Computed values

- an isolated pair of neutral Re and Os atoms, lowest electronic state found: scalar-relativistic r2SCAN energy of the highest occupied orbital at an internuclear distance of 0.45 Å -3.62 eV, energy of the highest occupied orbital at an internuclear distance of 0.5 Å -3.01 eV, energy of the highest occupied orbital at an internuclear distance of 0.6 Å -4.10 eV, energy of the highest occupied orbital at an internuclear distance of 0.7 Å -4.52 eV, energy of the highest occupied orbital at an internuclear distance of 0.8 Å -4.67 eV, energy of the highest occupied orbital at an internuclear distance of 0.9 Å -4.82 eV
- cubic hafnium mononitride (HfN) (space group Fm$\bar{3}$m), free-standing 0.9 nm thick (100) film, at 300 K, for charge transport in the [001] direction in a slab of 4 atomic planes: r2SCAN (remark: not checked against measurements) ballistic conductance per unit width at E − E$_F$ = -0.2 eV 9.37 G₀/nm, ballistic conductance per unit width at E − E$_F$ = -0.1 eV 10.6 G₀/nm, ballistic conductance per unit width at E − E$_F$ = +0.1 eV 12.1 G₀/nm, ballistic conductance per unit width at E − E$_F$ = +0.2 eV 12.8 G₀/nm
- monoclinic hafnia, Ba$_{\mathrm{Hf}}$-Nb$_{\mathrm{Hf}}$ associate, charge 0, spin 1/2, about C1 symmetry, nucleus: Hf with 7 O at 2.03 to 2.22 Å, 2.17 Å from the atom with the most spin: r2SCAN on HSE06 geometries (remark: this charge is never the stable one) spin density integrated over the atom's Voronoi cell -0.007 electrons
- surface step CH$_3$OH* → CH$_3$* + OH* on Mo (321) precovered by 1.2 C6H5C2H5 per nm², 1.67 nm² cell, PhEt: ethylbenzene: RPBE//rev-vdW-DF2 (remark: not checked against measurements) ΔE$_{rxn}$ (species adsorbed separately) -2.45 eV
- H interstitial in amorphous In-Sn-Zn-O (In:Sn:Zn = 3:1:2), mean over samples, Fermi level at the conduction band minimum, against ½H$_2$: r2SCAN (remark: a learned potential made the glass; the activation energy is too high, to judge by measurements on In-Ga-Zn oxides) E$_{form}$,min + E$_{mig}$ (long-range), charge +1 -0.30 eV
- a Si dangling bond (backed by two Si and one O) with As in place of the Si near the interface of SiO2 on Si0.75Ge0.25(001) strained to Si, 0.8 Å into the Si0.75Ge0.25 from interface 2: HISS (remark: one site in one model; not checked against measurements) passivation reaction energy (negative if exothermic) exchanging atoms with grey As and Si (Fermi level at mid-gap of Si0.75Ge0.25) 0.07 eV
- Ge(100)-(2×1):Br with one Br on each dimer atom, etch step (*Ge)2(*GeBr)GeBr + Cl(g) → (*Ge)2GeBrCl + *GeBr• (Cl• breaking the Ge-Ge dimer bond), cell area 1.28 nm²: HSE06-D3(BJ)//r2SCAN+rVV10 (remark: this method missed its lab check on barriers; a barrierless path may exist; its electronic state is in doubt; semilocal DFT tends to lower or remove radicals' barriers) ΔE‡ relative to the initial state -0.07 eV, effective barrier, defined as the largest rise from any state to a later state 0.00 eV
- AlH(CH$_3$)$_2$* → Al(CH$_3$)$_2$* + H* step on Al-terminated Al$_3$Ta(110) at a CH$_3$O precoverage of 8.6 nm⁻², A = 1.4 nm²: optB88-vdW//rev-vdW-DF2 (remark: the same calculation in rev-vdW-DF2 missed its lab check on clean surfaces' barriers; the layer has a lower arrangement that the search missed; the surface itself rearranges; the layer rearranges into a higher form than its reference, and a lower one may exist; the barrier may be too low, as DFT didn't follow the whole path; it binds differently on the clean surface) transition-state energy relative to that on the clean surface, both referenced to the gas phase 0.90 eV